At the DFT-r2SCAN level, a neutral vanadium-on-Sb antisite defect in VTi<sub>6</sub>Sb<sub>2</sub> (space group P-62m, #189) (supercell size: 27 atoms) shows a density of electronic states g(E) within roughly 0.4 eV on either side of the Fermi level of 1.012 states/eV per atom.
At the DFT-PBEsol level, Ga<sub>2</sub>InMg<sub>9</sub> (space group P4/mmm, #123) shows a density of electronic states g(E) within roughly 0.4 eV on either side of the Fermi level of 0.393 states/eV per atom.
At the DFT-PBEsol level, Y<sub>Zr</sub> in Fe<sub>3</sub>MoZr<sub>2</sub> (space group R-3m, #166) (1 in every 12 substituted) (remark: doubtful: it relaxed to a cell whose proportions differ from the given one's by over 8%) shows a substitution energy of 0.8 eV.
According to DFT-HSE06, V substituting for Hf in Hf2Zr3CrN6 (space group P-3m1) (1 in 6) has a density of electronic states g(E) within roughly 0.4 eV on either side of the Fermi level of 0.199 states/eV per atom, a spin polarization P close to the Fermi level of -23.01 %, a total spin magnetic moment of the cell of 10.06 μB and a maximum atom-resolved spin moment of 2.526 μB.